clean TiN(100), reaction Mo(cht)(CO)3 → Mo(cht)(CO)2* + CO* (and then CO leaves to the gas; Mo(cht)(CO)3 = tricarbonyl(cycloheptatriene)molybdenum) at a full inhibitor layer of acetylacetone (enol) (bound by Hacac → C5H7O2* + ½ H2; 3.4 per nm²), less one molecule per cell,, A = 1.78 nm² per cell
functional: r²SCAN+rVV10
remark: not checked against measurements; a spectator ligand has slipped on or left its metal
TS energy relative to separated reactants: 0.38 eV
transition-state energy relative to the adsorbed state: 1.21 eV
transition-state energy difference between the inhibited and uninhibited surfaces (inhibited − uninhibited, each at its best site): 1.44 eV
reaction energy to the adsorbed products, relative to the separated reactants: -0.10 eV
reaction energy including product desorption, relative to the separated reactants: 0.84 eV

pristine W(110), reaction Hf(NMe2)4 → Hf(NMe2)3* + NMe2* (Hf(NMe2)4 = tetrakis(dimethylamido)hafnium) at a full inhibitor layer of acetone (bound by acetone → C3H5O* + ½ H2; 4.7 per nm²), less one molecule per cell,, A = 1.48 nm² per cell
functional: rev-vdW-DF2//r²SCAN+rVV10
remark: not checked against measurements
reaction energy to the adsorbed products, relative to the separated reactants: -0.19 eV

monoclinic HfO2(-111) chlorinated to 2.3 Cl/nm² at terminal sites and 6.9 Cl/nm² at bridging sites, Mo(CO)6 adsorbed, A = 1.31 nm² per cell
functional: r²SCAN+rVV10
remark: includes the strain of a crowded layer
shortest distance from the molecule's O to the surface's Cl: 3.21 Å
adsorbate net charge from Bader analysis: -0.01 e

pristine Ru(0001), reaction [C4H9S]* + AlEt3 → Et* + [C4H9S]AlEt2 (AlEt3 = triethylaluminium) at a full inhibitor layer of butanethiol (bound by BuSH → C4H9S* + ½ H2; 5.7 per nm²), cell footprint 1.57 nm², gas pressure set to 10 Pa
functional: transition-state theory on r²SCAN+rVV10
remark: not checked against measurements; from a constrained structure, not a true saddle; the final products' energy is unknown; with estimated vibrations
log10 of net reaction events per site per second at 150 °C, disregarding competing reactions: -34.7
log10 of net reaction events per site per second at 250 °C, disregarding competing reactions: -28.6
log10 of net reaction events per site per second at 350 °C, disregarding competing reactions: -24.5

amorphous SiO2 with 4.1×10¹⁴ OH/cm², bis(1-dimethylamino-2-propoxo)copper adsorbed, A = 1.45 nm² per cell
functional: r²SCAN+rVV10
remark: one patch of a glass that a learned potential made; the slab has a lower form
shortest distance from the molecule's O to the surface's H: 1.37 Å
adsorbate net charge from Bader analysis: 0.20 e

bare Cu(111), reaction [CH3S]* + Ru(tmm)(CO)3 → [CH3S]Ru(tmm)(CO)2* + CO (Ru(tmm)(CO)3 = tricarbonyl(trimethylenemethane)ruthenium) at a full inhibitor layer of methanethiol (bound by MeSH → CH3S* + ½ H2; 6.1 per nm²), less one molecule per cell,, 1.48 nm² cell, gas at 10 Pa
functional: transition-state theory on r²SCAN+rVV10
remark: not checked against measurements; an unconfirmed saddle; the separated products may be too high; with estimated vibrations
log10 of net reaction events per site per second at 150 °C, disregarding competing reactions: -11.1
log10 of net reaction events per site per second at 250 °C, disregarding competing reactions: -9.2
log10 of net reaction events per site per second at 350 °C, disregarding competing reactions: -7.9